Simulation summary

| Formula | Space group | Method | Result |
|---|---|---|---|
| monoclinic KNaV4O9·2H2O | C2/c, No. 15 | r2SCAN+U | potassium electric field gradient (V_zz) -1.09 ×10²¹ V/m²; EFG asymmetry parameter η at the K site 0.56; K quadrupolar coupling constant C_Q (absolute value) 1.59 MHz; highest pure quadrupole resonance frequency of potassium 0.834 MHz; sodium electric field gradient (V_zz) 1.36 ×10²¹ V/m²; EFG asymmetry parameter η at the Na site 0.15 |
| K2NiF4-type rubidium tetrafluorozincate | - | r2SCAN meta-GGA | E_form -2.86 eV/atom |
| cubic Au3LaO12Sc4 | Im-3, No. 204 | r2SCAN meta-GGA | avg. Bader vol. (La) 17.0 Å3; avg. Bader vol. (Au) 16.4 Å3; avg. Bader vol. (Sc) 8.2 Å3; avg. Bader vol. (O) 11.9 Å3 |
| CuGaGeTe4 | I-4 | r2SCAN+rVV10 | Ga quadrupolar coupling constant C_Q (absolute value) 1.91 MHz; highest pure quadrupole resonance frequency of gallium 0.957 MHz; germanium electric field gradient (V_zz) 0.191 ×10²¹ V/m²; EFG asymmetry parameter η at the Ge site 0.00; Ge quadrupolar coupling constant C_Q (absolute value) 0.907 MHz; highest pure quadrupole resonance frequency of germanium 0.151 MHz |
| ScRhIn | P-62m | r2SCAN meta-GGA | mean Bader effective charge Q_B of Sc 1.55 e; mean Bader effective charge Q_B of Rh -1.45 e; mean Bader effective charge Q_B of In -0.11 e |
| LaRuZnGa2 | P4/mmm | r2SCAN meta-GGA | n(La 5d) per atom summed over filled states 2.3; normalized first moment of the occupied La 5d projected density of states about E_F -2.24 eV; n(La 4f) per atom summed over filled states 0.2; normalized first moment of the occupied La 4f projected density of states about E_F -1.59 eV; n(Ru 4d) per atom summed over filled states 7.7; normalized first moment of the occupied Ru 4d projected density of states about E_F -2.72 eV |
| tetragonal BLiSe4Tl2 | I-4, No. 82 | r2SCAN+rVV10 | n(Tl 6s) per atom summed over filled states 1.6; DOS-weighted average of E − E_VBM over occupied Tl 6s states -5.21 eV; n(Tl 6p) per atom summed over filled states 1.2; n(B 2p) per atom summed over filled states 2.4; n(Se 4p) per atom summed over filled states 4.4; DOS-weighted average of E − E_VBM over occupied Se 4p states -2.72 eV |
| cubic AlF6Rb2Tl | Fm-3m, No. 225 | r2SCAN meta-GGA | n(Al 3p) per atom summed over filled states 0.5; DOS-weighted average of E − E_VBM over occupied Al 3p states -3.96 eV; n(F 2p) per atom summed over filled states 5.7; DOS-weighted average of E − E_VBM over occupied F 2p states -2.75 eV |